Q: What does optB88-vdW give for monoclinic HfTiCl₈ (space group P2, #3)?
A: The atomic volume is 25.7 Å³ per atom.

Measurements on HfC (Fm-3m) find a Debye temperature of 553 K (from elastic constants, per gram-atom basis, average or preferred value).
Q: What does PET-MAD-S 1.6 (machine-learned potential) give for rock-salt HfC (space group Fm-3m)?
A: The vL (polycrystal) is 5.998 km/s, the polycrystalline transverse sound velocity is 3.735 km/s and the Debye characteristic temperature from elastic data is 528.0 K.

Q: What does SevenNet-0 (machine-learned potential) give for tetragonal Ba₂PbSn₃O₉ (space group P4/mmm, #123)?
A: The elastic stiffness coefficient c44 is 74.91 GPa, the Poisson's ratio (Hill) is 0.263, the vL (polycrystal) is 5.713 km/s, the polycrystalline transverse sound velocity is 3.241 km/s and the Debye characteristic temperature from elastic data is 440.2 K.

Q: What does SCAN give for trigonal Ge₃C (space group P3m1, #156)?
A: The ΔHf is 0.59 eV atom⁻¹.